Calculations on Ru(CO)* → Ru* + CO* on the Ru(10-11) surface with harmonic transition-state theory on RPBE//rev-vdW-DF2 yield a log10 of the forward rate constant in s⁻¹ (200 °C) of 12.2, a log10 of the forward rate constant in s⁻¹ (300 °C) of 12.3, a log10 of the forward rate constant in s⁻¹ (400 °C) of 12.4 and a log10 of the backward rate constant in s⁻¹ (300 °C, per site at unit coverages) of 11.4.

With harmonic transition-state theory on RPBE//rev-vdW-DF2, we obtain for *BH3 + *F → *BH2 + *HF on Mo(321) a log10 of the forward rate constant in s⁻¹ (200 °C, per site at unit coverages) of -4.5, a log10 of the forward rate constant in s⁻¹ (300 °C, per site at unit coverages) of -1.4, a log10 of the forward rate constant in s⁻¹ (400 °C, per site at unit coverages) of 0.8 and a log10 of the backward rate constant in s⁻¹ (300 °C, per site at unit coverages) of 10.0.